Calculated properties

crystal	symmetry	system	method	remark	result	experimental value
D019 Co3W	P63/mmc	uniaxial strain ε = -2% along [0001]	HSE06	doubtful	strain energy per atom 7.185 meV atom⁻¹; σ_uniaxial (tensile > 0) -9.699 GPa	-
Co	R-3m	-	r2SCAN	-	mass density 9.163 g/cm^3; average nearest-neighbor distance 2.471 Å; lattice parameter along the a axis 2.472 Å; lattice parameter c 18.16 Å; average distance from the Co site to its 12 nearest neighbors 2.472 Å	Co (ε, hexagonal, P63/mmc): density = 8800 kg/m³
AlB2N3	Cm	uniaxial strain ε = -3% along [100]	rev-vdW-DF2	without LO-TO splitting	highest-frequency Γ mode without LO–TO splitting 1294 cm^-1	-
Ta3Cu2	P-3m1	-	MACE-MPA-0 (machine-learned potential)	without LO-TO splitting	highest-frequency Γ mode without LO–TO splitting 190 cm^-1	-
Sn3SrSe4	Cmmm	-	PET-OMat-S (machine-learned potential)	without LO-TO splitting	highest-frequency Γ mode without LO–TO splitting 142 cm^-1	-
MgCN2 (magnesium cyanamide)	R-3m	[11-20]–[1-100] shear strain: +1.5%	AM05	-	strain energy per atom 0.397 meV atom⁻¹; shear stress component 0.758 GPa	-
Al2NiTi	Cmcm	-	PET-OMat-S (machine-learned potential)	-	formation energy -0.52 eV per atom	-
In2CdSiN4	I-42m	pressure: 15 GPa	HSE06	-	volume 12.5 Å³/atom	-
SnGeMoSiO6	R3	-	PBEsol+DMFT	-	maximum long-time d-shell magnetic moment in the paramagnetic phase 1.807 Bohr magnetons; largest instantaneous d-shell moment m_inst 2.153 Bohr magnetons	-
BaCF	C2/m	-	HSE06	-	computed lowest direct bandgap 4.749 eV	-
Be5Hg3S5Se3	P3m1	-	r2SCAN	without LO-TO splitting	highest-frequency Γ mode without LO–TO splitting 632 cm^-1	-
InGa3P2Sb2	Pm	-	PET-OMat-S (machine-learned potential)	-	lowest zone-center optical phonon frequency (negative if imaginary) 28.81 cm^-1	-
GeS2 (germanium(IV) sulfide)	I-42d	uniaxial strain ε = -1.2% along [110]	r2SCAN	-	average transverse strain 0.291 %	-
RhAcH6	R-3m	-2% biaxial strain parallel to (0001)	HSE06	-	computed lowest direct bandgap 3.311 eV; strain energy per atom 3.787 meV atom⁻¹; direction-averaged in-plane stress σ_ip (positive for tension) -3.099 GPa	-
NbFe2In	Fm-3m	+1% biaxial strain in the (110) plane	MACE-MPA-0 (machine-learned potential)	-	strain energy per atom 2.706 meV atom⁻¹; direction-averaged in-plane stress σ_ip (positive for tension) 2.835 GPa	-
GdRhH6	R-3m	-	SevenNet-0 (machine-learned potential)	without LO-TO splitting	highest-frequency Γ mode without LO–TO splitting 1720 cm^-1	-